Calculated properties

| Formula | Space group | Method | Remark | Result |
|---|---|---|---|---|
| RuPtCuAl | Pmmm | PBEsol+DMFT | - | largest persistent d-electron local moment in the paramagnet 0.253 μB; largest instantaneous d-shell magnetic moment 1.469 μB; quasiparticle mass renormalisation 1.229 |
| Cd2SrO3 | P-3m1 | PBEsol | without LO-TO splitting | highest Γ-point phonon frequency 446 1/cm |
| MoSn₂S₆ | R-3, no. 148 | r2SCAN+rVV10 | - | computed E_gap 0.0 eV |
| Si₂Se | P2₁/m, no. 11 | r2SCAN+rVV10 | - | volume 23 A^3/atom |